Simulation summary

r2SCAN gives La₃Rh₂CuIn₃ intermetallic (space group P6̄2m) an average QTAIM charge of La of 1.38 e, an average QTAIM charge of Rh of -1.35 e, an average QTAIM charge of Cu of -0.69 e and an average QTAIM charge of In of -0.25 e.
r2SCAN+rVV10 predicts that Fr₆Po₂O (space group P3̄m1) has an average QTAIM charge of Fr of 0.71 e, an average QTAIM charge of Po of -1.39 e and an average QTAIM charge of O of -1.48 e.
r2SCAN gives strontium lead oxide (Sr₂PbO₄) (space group Pbam) an average QTAIM charge of Sr of 1.59 e, an average QTAIM charge of Pb of 2.02 e and an average QTAIM charge of O of -1.30 e.
r2SCAN gives PtCuAu₁₄ intermetallic (space group Amm2) an average QTAIM charge of Pt of -0.19 e, an average QTAIM charge of Cu of 0.44 e and an average QTAIM charge of Au of -0.02 e.
r2SCAN gives YCoGa intermetallic (space group C2/m) an average QTAIM charge of Y of 1.57 e, an average QTAIM charge of Co of -0.82 e and an average QTAIM charge of Ga of -0.75 e.
r2SCAN gives holmium cobalt boride (HoCo₄B) (space group P6/mmm) an average QTAIM charge of Ho of 1.57 e, an average QTAIM charge of Co of -0.27 e and an average QTAIM charge of B of -0.50 e.
r2SCAN predicts that chromium rhodium nitride (Cr₃RhN) (space group Pm3̄m) has an average QTAIM charge of Cr of 1.00 e, an average QTAIM charge of Rh of -1.27 e and an average QTAIM charge of N of -1.72 e.
r2SCAN+U gives MnSnO4 (space group I-4m2) an average QTAIM charge of Mn of 2.04 e, an average QTAIM charge of Sn of 2.64 e and an average QTAIM charge of O of -1.17 e.